formula  space group  method  energy barrier for interlayer sliding [meV/Å^2]  energy barrier for interlayer sliding at the more resistant gap if two exist [meV/Å^2]
AuNa$_{4}$O  Cmcm, #63  optB86b-vdW  2.74  2.74